r2SCAN gives an In atom (bonded to 5 O; 3.75 Å from the defect) at an O vacancy (charge 0; the missing O was bonded to 2 Ga and 1 Zn; nearest metals Zn at 1.4 Å, Ga at 1.7 Å, Ga at 2.8 Å, Ga at 3.6 Å and In at 3.7 Å) in amorphous InGaZnO4 of low density (5.24 g/cm³) (remark: such values missed their lab check, which had only other elements; a learned potential made the glass) a nuclear quadrupole interaction constant C_Q(¹¹⁵In) of 222 MHz and a quadrupolar asymmetry parameter ηQ of 0.40.